Calculated properties

formula & symmetry & system & functional & remark & result \\
\hline
gallium nitride & - & point defect $\mathrm{Ca_{Ga}}$, charge +1, spin 1, about Cs symmetry, nucleus: Ga with 4 N at 1.91 to 1.98 Å, 1.98 Å from the atom with the most spin, mean of 2 alike & PBEsol on HSE06 geometries & the isotropic part lacks core polarization & gallium-69 contact hyperfine constant -28.4 MHz; axial hyperfine coupling constant b of ⁶⁹Ga (with A∥ = a + 2b) 0.78 MHz \\
interstitial Pd in a-SiCN:H with 39 at.% H & - & E$_{F}$ = (E$_{VBM}$ + E$_{CBM}$)/2 & HSE06 on r²SCAN geometries & not checked against measurements; the glass is a bond-switching model & most stable charge state 0.00 e \\
copper & Fm$\bar{3}$m, no. 225 & ordered alloy with Pt on 1 of 16 Cu sites, charge-neutral Cu$_{15}$Pt supercell (Im-3m) under uniaxial tensile stress along [110] & DFT (r2SCAN) & - & ΔV/V$_{0}$ at 10% tensile strain 1.5 % \\
clean θ-TaN(0001) slab terminated in Ta & - & ordered monolayer of the carboxylic acid C11H5F17O2 (R-COOH → RCOO* + ½ H2, R = 1H,1H,2H,2H-perfluorodecyl), Γ = 2.69 molecules nm⁻², 1/cell & BEEF-vdW on rev-vdW-DF2 geometries & this kind of calculation missed its lab check; such changes were mostly too negative; a carboxylate has bent over, and binds through its carbon too & work-function modification Δϕ due to the coating -0.96 eV \\
N5 Ta4 & I4/m, no. 87 & $\mathrm{Ti_{i}}$ migration & RPBE on r²SCAN geometries & not checked against measurements & diffusion barrier along [001] 4.89 eV; upper bound on the migration barrier for three-dimensional diffusion 5.05 eV; solution energy at the highest saddle point, relative to bulk Ti 4.14 eV \\
V_O in amorphous In-Sb-O (In:Sb = 5:1 at. ratio) & - & averaged over sites, E$_{F}$ = CBM, ½O$_{2}$ reference & HISS & a learned potential made the glass; not checked against measurements & E$_{f}$ (q = +2) 3.43 eV \\
Cl impurity at the Σ5 (210)[001] symmetric tilt grain boundary in face-centered cubic Au & - & 1 solute atom per 0.76 nm² & DFT (r2SCAN) & only its sign was checked against measurements & Rice-Wang change in work of separation per solute atom, solute left in its as-cleaved position (negative if embrittling) -1.28 eV; change in the Griffith work of interfacial separation due to the solute (solute left at the site where cleavage finds it) -0.27 J/m² \\
beta-Ga2O3 & C2/m & Zr on Ga's site next to a vacancy of Ga, on the Ga site with 4 O neighbours at a mean 1.84 Å and the Ga site with 4 O neighbours at a mean 1.84 Å, net spin 2 μB at charge 0 and 1 μB at charge -1 & DFT (r2SCAN) & it has rearranged away from the named sites; one charge is never the lowest (negative U); from an extrapolated curve; such barriers missed their lab check, and real ones can be far lower & Marcus activation energy for electron capture by the defect in charge state 0 0.33 eV \\